Computed values

Cr2NCl [P3m1] was studied in DFT (PBEsol) (remark: doubtful), where its unit-cell edge length a equals 3.134 Å, its lattice parameter c equals 5.742 Å, its ρ_calc equals 5.215 g/cc, its average nearest-neighbor distance ⟨d_NN⟩ equals 1.951 Å and its shortest interatomic contact equals 1.810 Å.
Cl substituting for Se in Cd4SeTe3 [Pmm2] (1 in 4) was studied in DFT (r2SCAN), where its unit-cell edge length a equals 4.607 Å, its lattice parameter b equals 9.178 Å, its lattice parameter c equals 6.445 Å, its average distance from the dopant site to its 4 nearest neighbors equals 2.857 Å and its relative change in volume per atom equals 1.492 %.
Within DFT (PBEsol), Ta2WCN2 [Amm2, No. 38] is found to have a unit-cell edge length a of 2.856 Å, a lattice parameter b of 2.924 Å, a lattice parameter c of 15.17 Å, a ρ_calc of 15.36 g/cc, an average nearest-neighbor distance ⟨d_NN⟩ of 2.207 Å and a shortest interatomic contact of 2.202 Å.
Within DFT (PBEsol), delafossite cuprous aluminate [R-3m, No. 166] is found to have a unit-cell edge length a of 2.850 Å, a lattice parameter c of 16.90 Å, a ρ_calc of 5.135 g/cc, an average nearest-neighbor distance ⟨d_NN⟩ of 1.865 Å and a mean nearest-neighbour (NN) distance of aluminum for a coordination number of 6 of 1.908 Å. Measurements on it find a = 2.852, c = 16.83 Å (delafossite, powder X-ray diffraction) and a density of 5.104 g/cm³ (rhombohedral, X-ray).